Calculated properties

transition-state theory on ωB97M-V//r2SCAN+rVV10 gives tricarbonyl(trimethylenemethane)ruthenium adsorbed on a full inhibitor layer of methanesulfonic acid (bound by MeSO3H + OH* → CH3SO3* + H2O; 3.4 per nm²), less one molecule per cell, on a-SiO₂ (4.1 OH/nm²) (1.45 nm² cell, gas at 10 Pa) (remark: not checked against measurements; one patch of a glass that a learned potential made; the slab has a lower form; with estimated vibrations) a log10 of the equilibrium fractional coverage by the intact molecule, ignoring reactions (250 °C) of -6.2. RPBE on r2SCAN geometries predicts that Sn solute in tetragonal dititanium nitride (Ti₂N) (P4₂/mnm, no. 136) (rich limits set by the pure elements or spontaneous vacancies, ignoring other compounds) (remark: not checked against measurements) has an equilibrium activation energy of diffusion as an interstitial, from its most stable site (Ti-rich) of 2.93 eV and an equilibrium activation energy of diffusion as an interstitial, from its most stable site (N-rich) of 4.71 eV. DFT (r2SCAN) gives an O atom (bonded to 2 In and 1 Ga; to 3 In and 1 Ga without the defect; 2.90 Å from the defect) at an O vacancy holding one H (charge +1; as H on metal; the missing O was bonded to 2 In, 1 Ga and 1 Zn; nearest metals Zn at 1.8 Å, In at 2.0 Å, In at 2.1 Å, Ga at 2.8 Å and Ga at 3.5 Å) in amorphous multicomponent oxide with In, Ga and Zn cations in a mole ratio of 3:1:2 (remark: such values missed their lab check; a learned potential made the glass) a quadrupole coupling C_Q of ¹⁷O of 3.97 MHz and a field-gradient asymmetry η of 0.39. transition-state theory on RPBE//r2SCAN+rVV10 gives the etch step H2O2(g) → H2O (near the surface, with no covalent bond to it) + O (on a further Si and a further Si), with the surface's Si-Si parted (the first reaction of H2O2 near the Si-Ge back bond of (*Ge)2(*GeH)SiH; Ge in place of three of the site's Si neighbours) on dimer-reconstructed Si(100)-(2×1) surface with each dimer atom capped by one H (1.18 nm² cell) (remark: r2SCAN+rVV10 missed its lab check on barriers; another bond may react more easily) a log10 of the rate of crossing the barrier in s⁻¹ (from the gas at 1 Torr, per free site, 25 °C) of -14.2, a log10 of the rate of crossing the barrier in s⁻¹ (from the gas at 1 Torr, per free site, 250 °C) of -7.1 and a log10 of the rate of crossing the barrier in s⁻¹ (from the gas at 1 Torr, per free site, 600 °C) of -3.2. DFT (r2SCAN) gives interstitial Al in Al6Re (Cmcm) (remark: not checked against measurements) a migration volume (along c) of 3.6 Å³, a Vineyard attempt frequency (along c) of 1.8 THz and a magnitude of the saddle's imaginary frequency (along c) of 2.5 THz. ωB97X-D3(BJ) predicts that gaseous Zr(iPr)Cl3⁺ (doublet, cation of: trichloro(isopropyl)zirconium) has a largest Cl-Zr-Cl angle of 111 degrees. LC-ωPBE-D3(BJ)/SMD//B3LYP-D4 with no outer waters gives CH₄N₂O binding to [Cu(H₂O)₆]²⁺ in water (giving [Cu(CH₄N₂O)(H₂O)₅]²⁺ + H₂O) (ligand, in any protonation state: urea) (remark: the same calculation in ωB97M-V/SMD missed its lab check; the method's mean absolute error on like measurements is 8.8 log units) a log10 of the binding constant at 25 °C of 2.8. HSE06 + Boltzmann transport with a constant relaxation time predicts that Pt2Ga (Pmma) (r2SCAN structure, axes b < c < a) (remark: the same calculation in r2SCAN missed its lab check on Hall coefficients for a constant mean free path) has an ordinary weak-field Hall coefficient at 295 K (negative if electron-like) (field along a) of -30.4 ×10⁻¹⁰ m³/C, an ordinary weak-field Hall coefficient at 295 K (negative if electron-like) (field along b) of -33.4 ×10⁻¹⁰ m³/C, an ordinary weak-field Hall coefficient at 295 K (negative if electron-like) (field along c) of -3.97 ×10⁻¹⁰ m³/C and an ordinary weak-field Hall coefficient at 295 K (negative if electron-like) (averaged over directions) of -22.6 ×10⁻¹⁰ m³/C. r2SCAN+rVV10//rev-vdW-DF2 predicts that CCHC(C)O on Ru(101̄1) (remark: the same calculation in rev-vdW-DF2 missed its lab check) has a formation energy (against CH4(g), H2O(g) and H2(g)) of 4.42 eV. rev-vdW-DF2 predicts that the reaction SiH3I* → SiH3* + I* on Si-terminated NbSi2(10-12) (remark: it probably has a faster way to split) has a Si-I distance in the transition state (breaking bond) of 2.69 Å, a magnitude of the transition state's imaginary frequency (rigid slab) of 112 cm-1, a net Bader charge on the adsorbate in the transition state of -0.11 e and a zero-point correction to the forward barrier of -0.02 eV. r2SCAN+rVV10//PBE0-D3(BJ) predicts that the gas-phase reaction AlH(CH3)I → Al(CH3) + HI (remark: the same calculation in ωB97M-V missed its lab check on main-group barriers; the saddle lies below the separated products) has an activation enthalpy at 298 K (one step) of 236.2 kJ/mol. RPBE on r2SCAN geometries predicts that the Ni_Ta defect in hexagonal tantalum nitride (TaN) (P6̄m2, no. 187) (rich limits set by the pure elements or spontaneous vacancies, ignoring other compounds) (remark: not checked against measurements) has a solution energy (Ta-rich, Ni from bulk Ni) of 3.16 eV and a solution energy (N-rich, Ni from bulk Ni) of 1.27 eV. r2SCAN+rVV10//rev-vdW-DF2 gives the reaction CCHCCHCHCHCO* → CCHCHCHCCHC* + O* on Rh(111) (remark: not checked against measurements; the slab's lower magnetic state isn't used) a reaction energy (each species adsorbed separately) of -0.18 eV. RPBE//r2SCAN+rVV10 predicts that the reaction Hf* + Cl* + HCOOH(g) → Hf(HCOO)* + HCl(g) at a top Hf atom (originally bonded to 4 O and 3 Cl) on chlorinated monoclinic HfO2(-111), with 9.2 Cl per nm² (1.31 nm² cell) (remark: not checked against measurements; a state may be metastable; includes the strain of a crowded layer; may include a rearrangement of the surface) has a reaction energy of the ligand's uptake of -2.07 eV. HSE06 ΔSCF on r2SCAN geometries gives an O atom (neighbours Ga at 1.84 Å (which has 4 O), In at 2.10 Å (5 O), In at 2.13 Å (6 O)) in amorphous InGaZnO4 (cooled at 270 K/ps) (defect-free, quenched sample 8) (remark: not checked against measurements; a learned potential made the glass) a core-level O 1s binding-energy shift (relative to its element's mean in the defect-free film) of 0.29 eV. r2SCAN+rVV10 predicts that the ligand transfer O* + Hacac → O-H* + acac*, which hands acac to a top In atom (originally bonded to 5 O) on clean (111) surface of bixbyite In₂O₃ (1.78 nm² cell) has a O-In distance at the transition state (a bond that the reaction forms) of 2.61 Å, a H-O distance at the transition state (a bond that the reaction forms) of 1.41 Å, a H-O distance at the transition state (a bond that the reaction breaks) of 1.10 Å and a lower bound on the transition state's imaginary frequency of 557 cm-1. r2SCAN+rVV10 predicts that polar o-Hf₀.₅Zr₀.₅O₂ with 12.5% of the cations replaced by La and 3.12% of the O sites left vacant as compensation (stress-free, one quasi-random Hf14Zr14La4O62 cell, uniform polarization reversal with oxygen crossing the cation planes, through Pbcm) (remark: not checked against measurements; includes an atom's hop to another site) has a switching barrier of 173.0 meV per formula unit, an energy of the reversed state relative to the start, with the dopants left in place of 54.0 meV per formula unit and a spontaneous polarization (half the charge switched along c) of 72.8 μC/cm². r2SCAN+rVV10 predicts that polar orthorhombic ZrO₂ whose cation sites are 6.25% Al and 3.12% Ge, with 1.56% of the O sites vacant to compensate (stress-free, one quasi-random Zr29Al2GeO63 cell) (remark: the polar phase is strongly distorted) has a mean Bader charge of Al of 2.59 e, a mean Bader charge of Zr of 2.69 e, a mean Bader charge of Ge of 2.56 e and a mean Bader charge of O of -1.36 e. DFT (r2SCAN) gives the Si_Zr–Oᵢ center in m-zirconia (in its lowest form at each charge) (remark: not checked against measurements) a relaxation volume (charge +1, Fermi level at the valence band top) of -0.1 Å³ and a relaxation volume (charge +1, Fermi level at the conduction band bottom) of 0.0 Å³. HSE06 on r2SCAN geometries predicts that an In atom (neighbours O at 2.07, 2.08, 2.10 and 2.26 Å; nearest metal Zn at 2.98 Å; 2.16 Å from the defect) at an O vacancy (charge +1; the missing O was bonded to 3 In; nearest metals In at 1.9 Å, In at 2.2 Å, In at 2.9 Å, Zn at 3.1 Å and Zn at 3.2 Å) in amorphous indium zinc oxide with an atomic In:Zn ratio of 1:5 (remark: a learned potential made the glass; it may ionize in a larger cell; this form is never the stable one in HSE06) has a net s spin on the atom (in its PAW sphere) of 0.041 electrons, a net p spin on the atom (in its PAW sphere) of 0.041 electrons and a net d spin on the atom (in its PAW sphere) of 0.013 electrons. B3LYP-D4/C-PCM predicts that the second intermediate in the aqueous cleavage of the Si-Ge bond of SiH2(GeH3)-GeH3 (a cluster model of SiGe) by HF with acetic acid (3 further explicit waters, etchant at 1 mol/L, its parts already together, associative path; at this point: with the bond broken and a new group on the center) has a Si-Ge distance (bond to the leaving group) of 3.603 Å, a Si-F distance (new bond) of 1.660 Å and an angle between the new bond and the bond to the leaving group of 160 degrees. LAK on r2SCAN geometries predicts that a Ga atom (bonded to 4 O; 3.90 Å from the defect) at interstitial H (charge +1; as a hydroxyl; nearest metals Ga at 2.5 Å, In at 2.7 Å, In at 3.0 Å, In at 3.3 Å and Zn at 3.5 Å) in amorphous In-Ga-Zn oxide (In:Ga:Zn = 2:1:1) (remark: such values missed their lab check; a learned potential made the glass; the sign means little, as η is near 1) has a quadrupole coupling C_Q of ⁷¹Ga of -13.1 MHz. DFT (r2SCAN) predicts that Sb-doped tetragonal (P42/nmc) ZrO₂ with Sb on 6.25% of cation sites and compensating vacancies on 1.56% of O sites (stress-free, one quasi-random Zr30Sb2O63 cell) (remark: the same calculation in r2SCAN+rVV10 missed its lab check) has an energy relative to the polar Pca21 phase of 5.8 meV per formula unit. scalar-relativistic ωB97M-V gives an isolated P⁰–Kr⁰ atom pair (lowest electronic state found, relative to the separate atoms) (remark: not checked against measurements) an interaction energy (1.1 Å apart) of 77.19 eV, an interaction energy (1.2 Å apart) of 51.98 eV, an interaction energy (1.3 Å apart) of 34.83 eV, an interaction energy (1.4 Å apart) of 23.35 eV, an interaction energy (1.5 Å apart) of 15.73 eV and an interaction energy (1.6 Å apart) of 10.70 eV.